{"formula": "monoclinic Ga2O3", "case": "C-Ti pair (CO–TiGa), charge +1, on the O site with 3 Ga at 1.84 to 1.94 Å and the Ga site with 6 O at 1.94 to 2.07 Å, atom: C with 1 O at 1.56 Å, 2 Ga at 1.96 to 1.97 Å and 1 Ti at 2.04 Å, part of the defect", "xc": "HSE06 ΔSCF on r²SCAN geometries", "remark": "such values missed their lab check", "C 1s core-level binding energy shift relative to interstitial C in charge state +4 [eV]": -8.44}
{"formula": "Mo(110), with half a layer of O in threefold hollows (2×1)", "case": "C atom (in C5HF6O2; bonded to O and 2 C; one of 2 alike) of reacted hexafluoroacetylacetone (enol) (split into C5HF6O2 (on Mo) and H (on O)), coverage 0.89 per nm²", "xc": "RPBE ΔSCF on r²SCAN+rVV10 geometries", "remark": "not checked against measurements; other products may be lower", "core-level C 1s binding-energy shift (relative to C bonded to O and 2 C in gaseous Hhfac, a mean over 2 such atoms, after adding the adsorbate-free surface's work function) [eV]": -4.45}
{"formula": "clean TiN(100) slab", "case": "C atom (in C6H18N3Sn; bonded to 3 H and N; one of 6 alike) of the adsorbed product of the step Sn(NMe2)4 → Sn(NMe2)3* + NMe2*, adsorption density 0.86 nm⁻²", "xc": "PBEsol ΔSCF on r²SCAN+rVV10 geometries", "remark": "not checked against measurements; the product may have lower forms; the hole is probably overscreened in this small cell", "vacuum-referenced C 1s binding-energy shift (using the adsorbate-free surface work function) relative to C bonded to 3 H and N in gaseous Sn(NMe2)4 [eV]": -1.89}
{"formula": "bare (0001) β-Si3N4", "case": "C atom (bonded to O and Co, and to N of the surface; one of 2 alike) of intact adsorbed CoCp(CO)2, adsorption density 0.67 nm⁻²", "xc": "PBEsol ΔSCF on r²SCAN+rVV10 geometries", "remark": "not checked against measurements; the surface is metastable, as it has a lower form; less sure, as electrons probably drifted into a level that the hole pulls down", "core-level C 1s binding-energy shift (relative to C bonded to O and Co in gaseous CoCp(CO)2) [eV]": -0.14}